1. α-cristobalite SiO2(101) with 4.9 single silanols per nm², band of the Si-O stretch of OH bonded to Si (mixed with the motion of the slab's own bonds; bend of CH bonded to two C and Ir; one mode per cell) at the reacting site after the step O-H* + Ir(MeCp)(chd) → O-Ir(chd)* + MeCpH (chd = 1,3-cyclohexadiene), 1.6 nm² cell: DFT (PBEsol) (remark: such values missed their lab check in r2SCAN+rVV10; the product may have lower forms) harmonic frequency 966 cm-1